Computed values

DFT (LDA) run on Sr2CoWO6 [I4/m], (100) surface, 11.0 Å film (remark: not the ground state; doubtful: it includes the strain energy of another functional's geometry) finished: surface energy per unit area = 1.58 J/m^2
DFT (r2SCAN) run on Zr4GeSi [P4/mcc], (101) surface, 6.2 Å film finished: surface energy per unit area = 2.02 J/m^2
r²SCAN+rVV10 run on VW₈(100) surface [I4/mmm], 9.4 Å thick film finished: surface energy per unit area = 4.69 J/m^2
hybrid DFT (HSE06) run on BeZnS₂(100) surface [Pna2₁], 9.3 Å thick film finished: surface energy per unit area = 0.49 J/m^2
hybrid DFT (HSE06) run on Y₃PdZn₃Ge₂(101̄0) surface [P6̄2m], 11.8 Å thick film (remark: doubtful: it includes the strain energy of another functional's geometry) finished: surface energy per unit area = 1.42 J/m^2
DFT (PBEsol) run on ScRhPtSn(100) surface [I4̄m2], 6.3 Å thick film finished: surface energy per unit area = 1.59 J/m^2
DFT (r2SCAN) run on Sc3ZnN [R-3c], (10-10) surface, 7.1 Å film finished: surface energy per unit area = 1.86 J/m^2
DFT (r2SCAN) run on AuAg2In [I-4m2], (100) surface, 6.3 Å film finished: surface energy per unit area = 0.88 J/m^2
PET-OMat-S (machine-learned potential) run on Rh₅Pt₂(100) surface [I4/mmm], 5.4 Å thick film (remark: doubtful: the cells may differ in a second way, such as a distortion that only some of them made, so their differences needn't come from the stated change) finished: surface energy per unit area = 2.10 J/m^2
SevenNet-l3i5 (machine-learned potential) run on K₅H₃F₂(010) surface [C2/m], 5.8 Å thick film finished: surface energy per unit area = 0.40 J/m^2
DFT (r2SCAN) run on InGa₂AlSe₆(110) surface [C2/c], 8.4 Å thick film finished: surface energy per unit area = 0.29 J/m^2
EAM (force field) run on Co2Pd2Ni3 [Imm2], (100) surface, 3.9 Å film finished: surface energy per unit area = 1.99 J/m^2